{"formula": "Ta2TcSbS6", "sg": "C2/m, no. 12", "xc": "HSE06 with spin-orbit coupling", "HSE06 band gap including spin–orbit coupling [eV]": 0.43, "HSE06 topological band gap [eV]": 0.43}
{"formula": "RbNaZn2Bi2", "sg": "P-3m1, no. 164", "xc": "HSE06 with spin-orbit coupling", "HSE06 band gap including spin–orbit coupling [eV]": 0.00, "E_inv (HSE06, negative for inverted bands) [eV]": -0.30, "HSE06 topological band gap [eV]": 0.00}
{"formula": "cubic antiperovskite Sr3SnO", "xc": "HSE06 with spin-orbit coupling", "HSE06 band gap including spin–orbit coupling [eV]": 0.05, "E_inv (HSE06, negative for inverted bands) [eV]": 0.05, "HSE06 topological band gap [eV]": 0.00}
{"formula": "Y4Ge3", "sg": "I-43d", "xc": "HSE06 with spin-orbit coupling", "HSE06 band gap including spin–orbit coupling [eV]": 0.00}
{"formula": "RaPbO3", "sg": "Pm-3m, no. 221", "xc": "HSE06 with spin-orbit coupling", "HSE06 band gap including spin–orbit coupling [eV]": 0.00, "E_inv (HSE06, negative for inverted bands) [eV]": -0.44}
{"formula": "TlSbTe2", "sg": "R-3m, no. 166", "xc": "HSE06 with spin-orbit coupling", "HSE06 band gap including spin–orbit coupling [eV]": 0.00, "E_inv (HSE06, negative for inverted bands) [eV]": 0.01, "HSE06 topological band gap [eV]": 0.00}
{"formula": "CsHgSb", "sg": "P-6m2, no. 187", "xc": "HSE06 with spin-orbit coupling", "HSE06 band gap including spin–orbit coupling [eV]": 0.35, "HSE06 topological band gap [eV]": 0.00}
{"formula": "GeBiAt", "sg": "R-3m, no. 166", "xc": "HSE06 with spin-orbit coupling", "HSE06 band gap including spin–orbit coupling [eV]": 0.00, "HSE06 topological band gap [eV]": 0.00}
{"formula": "La2RhAs", "sg": "R-3m, no. 166", "xc": "HSE06 with spin-orbit coupling", "HSE06 band gap including spin–orbit coupling [eV]": 0.00, "E_inv (HSE06, negative for inverted bands) [eV]": 0.33}
{"formula": "ilmenite-type AgBiO3", "xc": "HSE06 with spin-orbit coupling", "HSE06 band gap including spin–orbit coupling [eV]": 0.00, "HSE06 topological band gap [eV]": 0.00}
{"formula": "Bi2Sn2PoTe4", "sg": "P-3m1, no. 164", "xc": "HSE06 with spin-orbit coupling", "HSE06 band gap including spin–orbit coupling [eV]": 0.00, "E_inv (HSE06, negative for inverted bands) [eV]": -0.35, "HSE06 topological band gap [eV]": 0.00}
{"formula": "Y2PtC", "sg": "P63/mmc, no. 194", "xc": "HSE06 with spin-orbit coupling", "HSE06 band gap including spin–orbit coupling [eV]": 0.37, "E_inv (HSE06, negative for inverted bands) [eV]": 0.37, "HSE06 topological band gap [eV]": 0.00}